transition-state theory on rev-vdW-DF2//r2SCAN+rVV10 gives the reaction C-H* + RuO4 → C-(RuO4·H)* at a full inhibitor layer of butanoic acid (bound by nPrCOOH + OH* → C4H7O2* + H2O; 0.7 per nm²) on methylated amorphous SiO2 (a model of SiOCH), with 2.8 Si-CH3 and 1.4 OH per nm² (1.45 nm² cell, gas at 10 Pa) (remark: not checked against measurements; one patch of a glass that a learned potential made; the slab may have a lower form; with estimated vibrations) a decadic logarithm of the rate coefficient in s⁻¹ for reaction out of the adsorbed state at 250 °C of 1.5. transition-state theory on optB88-vdW//r2SCAN+rVV10 predicts that the reaction [CHO2]* + Ru(tmm)(CO)3 → [CHO2]Ru(tmm)(CO)2* + CO (Ru(tmm)(CO)3 = tricarbonyl(trimethylenemethane)ruthenium) at a full inhibitor layer of HCOOH (bound by HCOOH + NH2* → CHO2* + NH3; 4.3 per nm²) on amorphous Si₃N₄, surface groups: 4.3 NH₂/nm² + 4.3 NH/nm² (1.16 nm² surface unit cell, gas-phase pressure of 10 Pa) (remark: not checked against measurements; an unconfirmed saddle; its edge-sharing tetrahedra may be unusually reactive; one patch of a glass that a learned potential made; the slab has a lower form; with estimated vibrations) has a decadic logarithm of the rate coefficient in s⁻¹ for reaction out of the adsorbed state at 250 °C of -3.8. transition-state theory on rev-vdW-DF2//r2SCAN+rVV10 gives the reaction Ru(dmbd)(CO)3 → Ru(dmbd)(CO)2* + CO* (Ru(dmbd)(CO)3 = tricarbonyl(2,3-dimethylbutadiene)ruthenium) at a full inhibitor layer of pyridine (bound by pyridine → pyridine*; 2.5 per nm²) on clean (0001) facet of Ru (1.57 nm² surface unit cell, gas-phase pressure of 10 Pa) (remark: not checked against measurements; from a constrained structure, not a true saddle; other bonds change too; the inhibitors move aside, over an unknown barrier; the rate leaves out the wait in a deeper state, so may be far too fast; the top may be a constrained point on the way into the layer; with estimated vibrations) a decadic logarithm of the rate coefficient in s⁻¹ for reaction out of the adsorbed state at 250 °C of -5.7. transition-state theory on optB88-vdW//r2SCAN+rVV10 gives the reaction [C4H9O3P]H* + Ru(EtCp)2 → [C4H9O3P]Ru(EtCp)* + EtCpH (Ru(EtCp)2 = bis(ethylcyclopentadienyl)ruthenium) at a full inhibitor layer of butylphosphonic acid (bound by BuPO3H2 → PC4H10O3* + ½ H2; 5.9 per nm²), less one molecule per cell, on bare Mo(110) (1.54 nm² cell, gas at 10 Pa) (remark: not checked against measurements; from a constrained structure, not a true saddle; the reference layer relaxed to a lower form; with estimated vibrations) a decadic logarithm of the rate coefficient in s⁻¹ for reaction out of the adsorbed state at 250 °C of -49.9. transition-state theory on optB88-vdW//r2SCAN+rVV10 gives the reaction [C5H14NSi]* + Ta(NtBu)(NMe2)3 → NMe2* + [C5H14NSi]Ta(NtBu)(NMe2)2* (Ta(NtBu)(NMe2)3 = (tert-butylimido)tris(dimethylamido)tantalum) at a full inhibitor layer of (dimethylamino)trimethylsilane (bound by SiMe3(NMe2) → SiC5H14N* + ½ H2; 2.0 per nm²) on bare W(110) (1.48 nm² cell, gas at 10 Pa) (remark: not checked against measurements; from a constrained structure, not a true saddle; with estimated vibrations) a decadic logarithm of the rate coefficient in s⁻¹ for reaction out of the adsorbed state at 250 °C of -16.8. transition-state theory on HSE06-D3(BJ)//r2SCAN+rVV10 gives the reaction MoCl5 → MoCl4* + Cl* at a full inhibitor layer of 3-hexyne (bound by hexyne + H* → C6H11*; 2.5 per nm²) on amorphous HfO₂ with 6.7 OH/nm² (1.19 nm² surface unit cell, gas-phase pressure of 10 Pa) (remark: not checked against measurements; an unconfirmed saddle; includes a rearrangement of the surface; one patch of a glass that a learned potential made; the adsorbed precursor is ionized, so this holds only at about one per cell; with estimated vibrations) a decadic logarithm of the rate coefficient in s⁻¹ for reaction out of the adsorbed state at 400 °C of 3.0. transition-state theory on optB88-vdW//r2SCAN+rVV10 predicts that the reaction MoF6 → MoF5* + F* at a full inhibitor layer of ethanol (bound by EtOH + OH* → C2H5O* + H2O; 5.4 per nm²), less one molecule per cell, on amorphous Al2O3 with 7.2 OH per nm² (1.11 nm² cell, gas at 10 Pa) (remark: not checked against measurements; one patch of a glass that a learned potential made; the slab has a lower form; with estimated vibrations) has a decadic logarithm of the rate coefficient in s⁻¹ for reaction out of the adsorbed state at 400 °C of 2.0. transition-state theory on rev-vdW-DF2//r2SCAN+rVV10 predicts that the reaction Ru(C6H6)(chd) → Ru(chd)* + C6H6* (Ru(C6H6)(chd) = (benzene)(1,3-cyclohexadiene)ruthenium) at a full inhibitor layer of aniline (bound by aniline → C6H6N* + ½ H2; 4.5 per nm²), less one molecule per cell, on bare TiN(100) (1.78 nm² cell, gas at 10 Pa) (remark: not checked against measurements; from a constrained structure, not a true saddle; its electronic state is in doubt; with estimated vibrations) has a decadic logarithm of the rate coefficient in s⁻¹ for reaction out of the adsorbed state at 250 °C of -18.3. transition-state theory on optB88-vdW//r2SCAN+rVV10 gives the reaction HfCp(NMe2)3 → Hf(C5H5)(NMe2)2* + NMe2* (HfCp(NMe2)3 = (cyclopentadienyl)tris(dimethylamido)hafnium) at a full inhibitor layer of benzenethiol (bound by PhSH → C6H5S* + ½ H2; 5.4 per nm²), less one molecule per cell, on clean (111) facet of Cu (1.48 nm² surface unit cell, gas-phase pressure of 10 Pa) (remark: not checked against measurements; a surface atom is drawn up, over an unknown barrier; from a constrained structure, not a true saddle; the inhibitors move aside, over an unknown barrier; with estimated vibrations) a decadic logarithm of the rate coefficient in s⁻¹ for reaction out of the adsorbed state at 250 °C of -23.7. transition-state theory on rev-vdW-DF2//r2SCAN+rVV10 gives the reaction MoCl5 → MoCl4* + Cl* at a full inhibitor layer of aniline (bound by aniline + OH* → C6H6N* + H2O; 2.3 per nm²) on hydroxylated m-ZrO₂(1̄11) with 4.5 bridging OH/nm² (1.33 nm² surface unit cell, gas-phase pressure of 10 Pa) (remark: not checked against measurements; an unconfirmed saddle; other bonds change too; with estimated vibrations) a decadic logarithm of the rate coefficient in s⁻¹ for reaction out of the adsorbed state at 400 °C of 12.7. transition-state theory on ωB97M-V//r2SCAN+rVV10 gives the reaction O-[C5H13O2Si]* + Hf(NMe2)4 → O-Hf(NMe2)3* + [C5H13O2Si]NMe2 (Hf(NMe2)4 = tetrakis(dimethylamido)hafnium) at a full inhibitor layer of trimethoxy(propyl)silane (bound by Si(nPr)(OMe)3 + H* → SiC5H13O2* + CH4O; 1.6 per nm²) on amorphous Ta2O5 with 4.7 OH per nm² (1.27 nm² cell, gas at 10 Pa) (remark: not checked against measurements; an unconfirmed saddle; one patch of a glass that a learned potential made; the slab has a lower form; with estimated vibrations) a decadic logarithm of the rate coefficient in s⁻¹ for reaction out of the adsorbed state at 250 °C of -7.9.